{"compound": "aqueous-phase reaction of H2O with Si(OH)₃-SiH₂SiH₃ (Si cluster model) that breaks the Si-Si bond", "system": "extra explicit H2O: 3, medium: pure water, mechanism: associative", "method": "LC-ωPBE-D3(BJ)/SMD//B3LYP-D4", "remark": "this method missed its lab check", "Δ‡G at 25 °C (greatest increase from the reactants or any preceding local minimum) [kJ mol⁻¹]": 104.5, "log10 of the reaction rate per bond in 1/s from the Eyring equation for pure water at 25 °C": -5.5}
{"compound": "rupture of the Si–N linkage upon OH⁻ attack on Si(OH)₃–NHSiH₃ (a molecular model of silicon nitride) in aqueous media", "system": "associative alternative to the lowest reaction path identified, at 1 M etchant with 4 more explicit waters", "method": "PBE0-D3(BJ)/SMD//B3LYP-D4", "remark": "this method missed its lab check; ωB97M-V's Si-N barriers are far below those from measured etch rates", "Δ‡G at 25 °C (greatest increase from the reactants or any preceding local minimum) [kJ mol⁻¹]": 68.7}
{"compound": "aqueous cleavage of the Si-O bond of SiF-O at a corner of the prism Si6O9, on the edge between its two triangles, whose other corners bear H (a cluster model of SiO2) by F⁻", "system": "3 additional explicit H₂O, etchant at 1 mol L⁻¹, associative reaction path", "method": "LC-ωPBE-D3(BJ)/SMD//B3LYP-D4", "remark": "this method missed its lab check", "Δ‡G at 25 °C (greatest increase from the reactants or any preceding local minimum) [kJ mol⁻¹]": 54.5, "base-10 logarithm of the per-bond Eyring rate in s⁻¹ at 25 °C and an etchant concentration of 1 mol L⁻¹": 3.2}
{"compound": "the aqueous oxidation of the Si-Si bond of SiH(OH)-SiH2 in the ring SiH(OH)(SiH2)3 (a cluster model of amorphous silicon) by H2O2", "system": "3 further explicit waters, etchant at 1 mol/L, an alternative to the lowest path found, one-step oxidation", "method": "ωB97M-V/SMD//B3LYP-D4", "remark": "this method missed its lab check", "Δ‡G at 25 °C (greatest increase from the reactants or any preceding local minimum) [kJ mol⁻¹]": 81.2}
{"compound": "aqueous cleavage of the Si-O bond of Si(CH₂NH₂)(OH)₂-OSiH₃ (a cluster model of a low-k film or a silane's monolayer) by H₃PO₄", "system": "3 additional explicit H₂O, etchant at 1 mol L⁻¹, associative reaction path", "method": "PBE0-D3(BJ)/SMD//B3LYP-D4", "remark": "this method missed its lab check", "Δ‡G at 25 °C (greatest increase from the reactants or any preceding local minimum) [kJ mol⁻¹]": 53.0, "base-10 logarithm of the per-bond Eyring rate in s⁻¹ at 25 °C and an etchant concentration of 1 mol L⁻¹": 3.5}
{"compound": "the aqueous cleavage of the Si-H bond of Si-H at a corner of a ten-atom cage cut from silicon and capped with H, as on a (111) face (a cluster model of silicon) by F⁻ with NH4⁺", "system": "3 further explicit waters, etchant at 1 mol/L, its parts already together, associative path", "method": "LC-ωPBE-D3(BJ)/SMD//B3LYP-D4", "remark": "this method missed its lab check", "Δ‡G at 25 °C (greatest increase from the reactants or any preceding local minimum) [kJ mol⁻¹]": 140.6, "common logarithm of the transition-state theory (TST) rate per bond per second with 1 molar pre-associated etchant at 25 °C": -11.8}
{"compound": "Al–O bond cleavage by HBr in the aluminum silicate cluster model Al(OH)₂(H₂O)-OSi(OH)₃ in aqueous solution", "system": "pathway with the new ligand coordinating to the metal first, 3 additional explicit waters, preformed etchant complex at 1 mol/L", "method": "PBE0-D3(BJ)/SMD//B3LYP-D4", "remark": "this method missed its lab check; the metal has fewer neighbors than in many solids, so may react far more easily than its film; the metal may hold too few waters; ωB97M-V's barriers on metals are below measured ones; forms with a further bridge, which can be much lower, were left out", "Δ‡G at 25 °C (greatest increase from the reactants or any preceding local minimum) [kJ mol⁻¹]": 55.1, "common logarithm of the transition-state theory (TST) rate per bond per second with 1 molar pre-associated etchant at 25 °C": 3.1}
{"compound": "wet-etch step in which aqueous H₃O⁺ breaks the Si-F bond of Si(SiH₃)₃-F (a model cluster for silicon previously etched with a halogen) by acid hydrolysis", "system": "4 additional explicit H₂O, etchant at 1 mol L⁻¹, associative reaction path", "method": "ωB97M-V/C-PCM//B3LYP-D4", "remark": "this method missed its lab check; rough, as its top isn't a saddle; probably too high, as the hydronium must stay beside the bond", "Δ‡G at 25 °C (greatest increase from the reactants or any preceding local minimum) [kJ mol⁻¹]": 87.8, "base-10 logarithm of the per-bond Eyring rate in s⁻¹ at 25 °C and an etchant concentration of 1 mol L⁻¹": -2.6}
{"compound": "Si-N cleavage reaction in the SiN_x wet etch by aqueous HF (model cluster Si(NH₂)₃-NH₂)", "system": "associative alternative to the lowest reaction path identified, at 1 M etchant with 6 more explicit waters", "method": "PBE0-D3(BJ)/SMD//B3LYP-D4", "remark": "this method missed its lab check; ωB97M-V's Si-N barriers are far below those from measured etch rates", "Δ‡G at 25 °C (greatest increase from the reactants or any preceding local minimum) [kJ mol⁻¹]": 34.6}
{"compound": "aqueous cleavage of the Ge-Ge bond of Ge(OH)2-Ge on an edge of a ten-atom cage cut from germanium and capped with H, as on a (100) face (a cluster model of germanium) by water", "system": "3 additional explicit water molecules, pure water, direct pathway without an adduct", "method": "PBE0-D3(BJ)/SMD//B3LYP-D4", "remark": "this method missed its lab check; rough, as its top isn't a saddle; ωB97M-V's barriers for Ge and SiGe are far above those from measured etch rates", "Δ‡G at 25 °C (greatest increase from the reactants or any preceding local minimum) [kJ mol⁻¹]": 129.0, "log10 of the reaction rate per bond in 1/s from the Eyring equation for pure water at 25 °C": -9.8}
{"compound": "H₃PO₄-mediated Si–N bond scission in the SiCN model cluster SiF₃-N(CH₃)₂ in water", "system": "3 additional explicit H₂O, etchant at 1 mol L⁻¹, associative reaction path", "method": "ωB97M-V/C-PCM//B3LYP-D4", "remark": "this method missed its lab check; another path, with a much lower barrier, may be taken instead; rough, as its top isn't a saddle; ωB97M-V's Si-N barriers are far below those from measured etch rates", "Δ‡G at 25 °C (greatest increase from the reactants or any preceding local minimum) [kJ mol⁻¹]": 70.8, "base-10 logarithm of the per-bond Eyring rate in s⁻¹ at 25 °C and an etchant concentration of 1 mol L⁻¹": 0.4}
{"compound": "the aqueous cleavage of the Hf-O bond of Hf(OH)3-OHf(OH)3 (a cluster model of HfO2) by HF2⁻ with NH4⁺", "system": "3 further explicit waters, etchant at 1 mol/L, its parts already together, a path on which the metal first binds the new group", "method": "ωB97M-V/SMD//B3LYP-D4", "remark": "this method missed its lab check; the metal has fewer neighbors than in many solids, so may react far more easily than its film; the metal may hold too few waters; ωB97M-V's barriers on metals are below measured ones; forms with a further bridge, which can be much lower, were left out", "Δ‡G at 25 °C (greatest increase from the reactants or any preceding local minimum) [kJ mol⁻¹]": 52.7, "common logarithm of the transition-state theory (TST) rate per bond per second with 1 molar pre-associated etchant at 25 °C": 3.6}